Calculated properties

Formula & Functional & Remark & Result \\
\hline
Cmcm Pd3Te2(010) on Pm-3m HoMg(110) & r²SCAN+rVV10 & - & ideal work of separation 3.03 J/m2; minimum atom–atom distance between film and substrate 2.63 angstrom; work function difference (Pd3Te2 minus HoMg) 1.23 eV \\
rhombohedral Ti8C5(0001)/orthorhombic BaCO3(100) stack, fit 2 & r²SCAN+rVV10 & this method failed a lab check: work of separation & ideal work of separation 2.38 J/m2 \\
Au(001)/TaC(110) interface & r²SCAN+rVV10 & - & ideal work of separation 2.93 J/m2; work of adhesion Wad (at most 2γ_metal) 2.79 J/m2; contact angle 0 degrees; vertical distance across the interface 2.13 angstrom \\
hexagonal InGaO3(10-12)/NaCl-type LuN(100) stack & r²SCAN+rVV10 & - & ideal work of separation 1.91 J/m2; minimum atom–atom distance between film and substrate 2.11 angstrom; interface dipole potential 2.75 eV \\